| compound | space group | system | method | remark | result | measured |
|---|---|---|---|---|---|---|
| ordered MoS1.5Te0.25Se0.25 | - | two-dimensional (2D) nanosheet, strained +1.5% along both in-plane axes | DFT-PBEsol | doubtful | ionization potential 5.99 eV | - |
| SrO | Fm-3m | on the lattice of BaO | DFT-r2SCAN | - | theoretical smallest direct gap 3.176 eV | unstrained SrO (phase not stated): smallest direct gap = 5.79 eV (2 K, at X) |
| monoclinic ordered Ga0.25Al0.75N | Cm, No. 8 | - | DFT-PBEsol | - | hole mass (harmonic mean over directions) 0.684 m_e | - |
| rhombohedral YZnPO | R-3m, No. 166 | (10-10)-plane biaxial strain: +0.8% | PET-OMAD-S (machine-learned potential) | - | volume 16.2 Å³ per atom | - |